Simulation summary

According to BEEF-vdW on rev-vdW-DF2 geometries, an ordered monolayer of the sulfonic acid C18H38O3S (R-SO3H → RSO3* + ½ H2, R = octadecyl) on clean Ir(111) single-crystal surface (Γ = 5.24 molecules nm⁻², 1/cell) (remark: not checked against measurements) has a work function of the bare surface of 5.72 eV.

According to r2SCAN+rVV10 on rev-vdW-DF2 geometries, an ordered monolayer of the carboxylic acid C13H26O2 (R-COOH → RCOO* + ½ H2, R = dodecyl) on clean Al(111) single-crystal surface (Γ = 4.84 molecules nm⁻², 1/cell) (remark: not checked against measurements) has a work function of the bare surface of 4.21 eV.